DFT results

## WMoS₃Se in #156, (0001) biaxial strain, ε∥ = +2.4%, ε⊥ = 0
GFN1-xTB (tight binding) results
remark: doubtful: it relaxed to a cell whose proportions differ from the given one's by over 8%
hole effective mass (harmonic mean over directions): 0.617 mₑ
elastic strain energy: 12.67 meV/atom
average in-plane stress (tensile positive): 4.564 GPa

## Mn₃Co₃GaSn in #99
optB86b-vdW results
V/N: 12.6 Å3/atom

## BaCaZrTiO₆ in #216
GGA-PBEsol results
V/N: 13.1 Å3/atom

## PtSe₂ (platinum diselenide), two-dimensional (2D) nanosheet, uniaxially strained in-plane by +1%, normal to a shortest lattice vector, remaining dimensions unchanged
LAK results
remark: doubtful
average electron effective mass: 0.32 mₑ